First-principles data

WC gives Y2AgHgGa4Al2 (C222) (remark: doubtful: it includes the strain energy of another functional's geometry) an excess enthalpy over a mechanical mixture of I-4m2 YAgGa2Al and I-4m2 YHgGa2Al of -8.703 meV atom⁻¹.